{"compound": "MnSb2Se4", "space_group": "C2/m", "method": "r²SCAN+rVV10", "density [g/cm³]": 5.58, "energy above competing phases [meV/atom]": -2, "cohesive energy [eV/atom]": 3.31}
{"compound": "Ir11Zn6B5", "space_group": "Pmm2", "method": "r2SCAN", "computed band gap [eV]": 0.00}
{"compound": "Ga4Y4O11", "space_group": "P1", "system": "temperature: 300, grain: 20, mass of: Ga, mass: 27.0", "method": "Boltzmann equation in r²SCAN, with Ga's mass set to 27", "share of the lattice thermal conductivity that is tunnelling between modes at 300 K by the Boltzmann equation in r2SCAN, with one element's mass changed [%]": 22.92, "share of the heat-carrying phonons' scattering that is by four-phonon collisions at 300 K by the Boltzmann equation in r2SCAN, with one element's mass changed [%]": 8.4, "free path beyond which half of the heat is carried at 300 K by the Boltzmann equation in r2SCAN, with one element's mass changed [nm]": 26.5, "lattice thermal conductivity along a at 300 K by the Boltzmann equation in r2SCAN, with one element's mass changed [W/(m K)]": 3.37, "lattice thermal conductivity along b at 300 K by the Boltzmann equation in r2SCAN, with one element's mass changed [W/(m K)]": 3.15, "lattice thermal conductivity along c at 300 K by the Boltzmann equation in r2SCAN, with one element's mass changed [W/(m K)]": 3.58}
{"compound": "Al2BeSiN4", "space_group": "I-42m", "method": "r2SCAN", "shear modulus [GPa]": 149, "Young's modulus [GPa]": 365}
{"compound": "famatinite-type Cu3SbSe4", "method": "the bands' velocities (r²SCAN, with PBEsol's spin-orbit correction)", "plasma energy in r2SCAN, with any correction for spin-orbit coupling [eV]": 1.69}
{"compound": "CdSiN2", "space_group": "Pna2_1", "method": "phonons at Γ and the response to a field (r²SCAN)", "static permittivity, as AMSET was given it": 10.7, "polar phonon's effective energy [meV]": 72}
{"compound": "In4Ti8BN3", "space_group": "P-3m1", "method": "r2SCAN", "magnetic moment [μB/atom]": 0.00}
{"compound": "MgHfO3", "space_group": "R3c", "method": "r2SCAN", "lattice thermal conductivity in its best direction at 600 K by the Boltzmann equation in r2SCAN [W/(m K)]": 5.98}
{"compound": "Ru7Ba2O18(01-1) slab", "space_group": "P-1", "method": "r2SCAN", "surface energy [J/m2]": 1.11}
{"compound": "Sc3ZrCu2", "space_group": "Fd-3m", "method": "r²SCAN+rVV10", "shear modulus [GPa]": 45, "Young's modulus [GPa]": 115}
{"compound": "Nb3Se2", "space_group": "I4/mmm", "method": "vdW-DF-cx", "density [g/cm³]": 7.61, "energy above competing phases [meV/atom]": 33, "states at Fermi level [per eV per atom]": 0.40}
{"compound": "lithium orthoantimonate(10-1) slab", "space_group": "P2/c", "method": "r²SCAN+rVV10", "surface energy [J/m2]": 1.07}
{"compound": "NbMg2N3", "space_group": "C2/c", "method": "Boltzmann equation in r²SCAN", "share of the lattice thermal conductivity that is tunnelling between modes at 300 K by the Boltzmann equation in r2SCAN [%]": 2.10, "ratio of the best direction's lattice thermal conductivity to the worst's at 300 K by the Boltzmann equation in r2SCAN": 2.29, "lattice thermal conductivity in its worst direction at 300 K by the Boltzmann equation in r2SCAN [W/(m K)]": 13.96, "mean width of the phonons, as a share of their frequency, at 300 K by the Boltzmann equation in r2SCAN [%]": 1.34, "mean lattice thermal conductivity in r2SCAN at 300 K [W/(m K)]": 20.0}
{"compound": "Al2InN3", "space_group": "Cmc2_1", "method": "r2SCAN", "remark": "without LO-TO splitting", "highest zone-center phonon [cm-1]": 724}
{"compound": "Mg2PbO4", "space_group": "Imma", "method": "r2SCAN", "density [g/cm³]": 6.16, "cohesive energy [eV/atom]": 4.61}
{"compound": "GaMg6Ge2", "space_group": "P-62m", "system": "wavelength: 1240, thickness: 10", "method": "r²SCAN+rVV10", "yellowness b*": -1, "chroma C*": 5, "share of sunlight that a flat surface absorbs [%]": 40, "transmittance of daylight through a film 10 nm thick [%]": 10, "width of the hyperbolic range of photon energy [eV]": 0.42, "contrast of the reflectance between polarisations at 1240 nm [points]": 30}
{"compound": "Ir3Ru(110) slab", "space_group": "I4/mmm", "method": "r2SCAN", "work function [eV]": 4.86}
{"compound": "AlY5S4", "space_group": "I4/m", "method": "r2SCAN", "bulk modulus [GPa]": 82}
{"compound": "Hf2NbC3", "space_group": "P-3m1", "method": "r2SCAN", "shear modulus [GPa]": 208, "Young's modulus [GPa]": 496}
{"compound": "D022 Ga3Nb", "method": "vdW-DF-cx", "magnetic moment [μB/atom]": 0.00}
{"compound": "Cu2SiTe3", "space_group": "Cc", "method": "r²SCAN+rVV10", "lattice thermal conductivity in its best direction at 300 K by the Boltzmann equation in r2SCAN [W/(m K)]": 7.17}
{"compound": "Sc4GeN3", "space_group": "P6_3/mmc", "method": "Meep, on r²SCAN", "wire-grid extinction ratio at 365 nm [dB]": 16.7, "wire-grid transmittance at 365 nm [%]": 67}
{"compound": "Ga5Ru6Ge", "space_group": "Cmmm", "method": "r2SCAN", "shear modulus [GPa]": 101, "Young's modulus [GPa]": 264}
{"compound": "BiAlB2O6", "space_group": "C2", "system": "gap: HSE06, wavelength: 589, thickness: 500", "method": "r²SCAN with independent particles and HSE06's gap", "spread of the onset of absorption between polarisations [eV]": 0.20, "absorption coefficient at 589 nm [per μm]": 0.00, "limiting solar efficiency of a film 500 nm thick [%]": 0.0, "electronic permittivity by independent particles": 2.83, "Abbe number": 40.3}
{"compound": "CrY3O6", "space_group": "R-3", "method": "HSE06", "computed least direct gap [eV]": 5.04, "computed band gap with spin-orbit coupling [eV]": 4.86}
{"compound": "Mg2HgO3", "space_group": "P-3m1", "system": "(10-13) surface", "method": "r2SCAN", "surface energy [J/m2]": 0.83}
{"compound": "iridium ditelluride", "space_group": "P-3m1", "method": "optB86b-vdW", "formation energy [eV/atom]": -0.23}
{"compound": "Pr2TiO5", "space_group": "Pnma", "method": "r²SCAN+rVV10", "density [g/cm³]": 5.65, "energy above competing phases [meV/atom]": -6}
{"compound": "MoSeS", "space_group": "P-3m1", "method": "HSE06", "computed least direct gap [eV]": 1.99}
{"compound": "AlGaSb2", "space_group": "P-4m2", "method": "r²SCAN's bands fitted to HSE06's (with spin-orbit coupling)", "band gap of the bands used, in HSE06 with spin-orbit coupling [eV]": 0.86}
{"compound": "PtNa2O2", "space_group": "Immm", "method": "r2SCAN", "shear modulus [GPa]": 31, "Young's modulus [GPa]": 83}
{"compound": "Pd4Te(010) slab", "space_group": "Fdd2", "method": "r2SCAN", "surface energy [J/m2]": 0.88}